First-principles data

| compound | case | theory | remark | result |
|---|---|---|---|---|
| a shorted capacitor of polar (Pca21) Hf0.5Zr0.5O2 (001) between Ti-ended TiN(111) electrodes | 8 cation planes thick, ordered alloy, rock-salt TiN strained to fit the film, abrupt single-domain model, polarization counted from cubic fluorite, with Zr in place of all the outermost cations at its top interface, polarized toward the top interface | LDA on r²SCAN+rVV10 geometries | not checked against measurements; a band edge may be pinned at the Fermi level; electrons in the film probably pin an interface's barrier; the reference film became distorted at an interface | Φn(top interface) − Φn(stoichiometric top interface) 0.01 eV |
| wurtzite AlN(0001) capacitor with short-circuited Pt(111) electrodes | 8 cation planes thick, fcc Pt strained to fit the film, single domain, with 1/3 O added for each outermost cation at its top interface, polarized away from the top interface | LDA on r²SCAN+rVV10 geometries | not checked against measurements; an electrode reconstructed; an interface reacted; an electrode reconstructed in the reference capacitor | Φn(top interface) − Φn(stoichiometric top interface) -0.15 eV |
| wurtzite Al0.67Sc0.33N(0001) capacitor with short-circuited Pt(111) electrodes | 8 cation planes thick, ordered alloy with zigzag chains of the rarer cation, fcc Pt strained to fit the film, abrupt single-domain model, with Ga in place of all the outermost cations at its top interface, polarized toward the top interface | RPBE on r²SCAN+rVV10 geometries | not checked against measurements | Φn(top interface) − Φn(stoichiometric top interface) 0.04 eV |
| short-circuited Pt/PbTiO3/Pt heterostructure (tetragonal P4mm film, all layers (001)-oriented) | PbO-terminated film, 17 cation planes, fcc Pt electrodes clamped to the film lattice, abrupt monodomain model, top interface with a full layer of Ba on the outermost cation sites, polarization pointing into the bottom interface | r²SCAN+rVV10 | not checked against measurements | Φn(top interface) − Φn(stoichiometric top interface) 0.25 eV |
| (001)-oriented polar orthorhombic Hf0.5Zr0.5O2 (space group Pca2_1) between short-circuited (110)-oriented tungsten electrodes | 8 cation layers, ordered alloy, bcc W lattice-matched to the film, abrupt monodomain, P measured from cubic fluorite, top interface fully Nb-substituted in its outermost cation plane plus an extra 1/2 O per outermost cation, polarization directed away from the top interface | RPBE on r²SCAN+rVV10 geometries | not checked against measurements | Φn(top interface) − Φn(stoichiometric top interface) 0.16 eV |
| shorted thin-film capacitor of wurtzite-structured Al0.67Sc0.33N(0001) with Ti-terminated TiN(111) as top and bottom electrodes | 8 cation planes thick, ordered alloy with zigzag chains of the rarer cation, rock-salt TiN strained to fit the film, abrupt single-domain model, with Hf in place of all the outermost cations at its top interface, polarized away from the top interface | r²SCAN+rVV10 | not checked against measurements; the electrode is strained by up to 5.6% | Φn(top interface) − Φn(stoichiometric top interface) 0.04 eV |
| zero-bias junction of FE Hf0.5Zr0.5O2(001) (Pca2_1) with O-terminated RuO2(100) on both sides | 8 cation planes thick, ordered alloy, rutile RuO2 strained to fit the film, abrupt single-domain model, polarization counted from cubic fluorite, with 1/2 O removed and 1/2 N added for each outermost cation at its top interface, polarized toward the top interface | PBEsol on r²SCAN+rVV10 geometries | not checked against measurements; an electrode reconstructed; the film became distorted at an interface; sensitive to spin in the reference capacitor; the reference film became distorted at an interface | Φn(top interface) − Φn(stoichiometric top interface) -0.15 eV |
| a shorted capacitor of tetragonal (P4mm) PbTiO3 (001) between SrO-ended SrRuO3(001) electrodes | 17 cation planes thick, ending in TiO2, cubic perovskite SrRuO3 strained to fit the film, abrupt single-domain model, with Al in place of all the outermost cations at its top interface, polarized toward the top interface, reached by spontaneous reversal from the opposite polarity | TASK on r²SCAN+rVV10 geometries | not checked against measurements; sensitive to spin; carriers spilled into the film in r2SCAN+rVV10, so barriers and fields reflect a pinned band edge, not the interface; sensitive to spin in the reference capacitor; a band edge is near the Fermi level in r2SCAN+rVV10, so carriers may spill into the film in the reference capacitor | shift of the top interface's electron barrier from the stoichiometric interface's (with the stoichiometric capacitor polarized the opposite way) -0.40 eV |
| shorted Hf0.5Zr0.5O2-based FeCAP (Pca21 phase, (111) orientation) with Pt(111) electrodes | 6 cation planes thick, ordered alloy, fcc Pt strained to fit the film, abrupt single-domain model, polarization counted from cubic fluorite, with 1 O added for each outermost cation at its top interface, polarized away from the top interface | PBEsol on r²SCAN+rVV10 geometries | not checked against measurements; an electrode reconstructed; an electrode reconstructed in the reference capacitor | Φn(top interface) − Φn(stoichiometric top interface) 0.58 eV |
| wurtzite Al0.67Sc0.33N(0001) capacitor with short-circuited Mo(110) electrodes | 8 cation planes thick, ordered alloy with zigzag chains of the rarer cation, bcc Mo strained to fit the film, abrupt single-domain model, with Hf in place of all the outermost cations at its top interface, polarized away from the top interface | PBEsol on r²SCAN+rVV10 geometries | not checked against measurements | Φn(top interface) − Φn(stoichiometric top interface) -0.09 eV |
| zero-bias junction of FE ZrO2(001) (Pca2_1) with Ti-terminated TiN(111) on both sides | 8 cation planes thick, rock-salt TiN strained to fit the film, abrupt single-domain model, polarization counted from cubic fluorite, with 1/2 O removed and 1/2 N added for each outermost cation at its top interface, polarized toward the top interface | PBEsol on r²SCAN+rVV10 geometries | not checked against measurements; a band edge is near the Fermi level in r2SCAN+rVV10, so carriers may spill into the film; electrons in the film probably pin an interface's barrier; a band edge is near the Fermi level in r2SCAN+rVV10, so carriers may spill into the film in the reference capacitor; electrons in the film probably pin an interface's barrier in the reference capacitor | Φn(top interface) − Φn(stoichiometric top interface) -0.06 eV |
| slab of Pca2_1 Hf0.5Zr0.5O2(001) in contact on both sides with the Si face of short-circuited CoSi2(001) electrodes | 8 cation planes thick, ordered alloy, fluorite-type CoSi2 strained to fit the film, abrupt single-domain model, polarization counted from cubic fluorite, with 1/2 O added and 1/2 H added for each outermost cation at its top interface, polarized toward the top interface | RPBE on r²SCAN+rVV10 geometries | not checked against measurements; the electrode is strained by up to 5.1%; an electrode reconstructed; electrons in the film probably pin an interface's barrier | Φn(top interface) − Φn(stoichiometric top interface) -1.03 eV |